Formula  Case  Method  Remark  Result
m-hafnium dioxide  F dopant on an O site complexed with a F interstitial defect, q = +1, S = 1/2, 3-fold coordinated O site with a mean Hf–O distance of 2.08 Å, approximate C1 symmetry  HSE06  a lower, rearranged state exists  N↑ − N↓ summed over all F atoms 0.08 electrons; N↑ − N↓ summed over all Hf atoms -0.02 electrons; N↑ − N↓ summed over all O atoms 0.95 electrons
alpha-quartz silicon(IV) oxide  F dopant on an O site complexed with a F dopant on an O site, +1 charge state, S = 1/2, symmetry close to C1  DD-PBE0 on HSE06 geometries  this charge is never the stable one  N↑ − N↓ summed over all F atoms 0.11 electrons; N↑ − N↓ summed over all O atoms 0.25 electrons; N↑ − N↓ summed over all Si atoms 0.64 electrons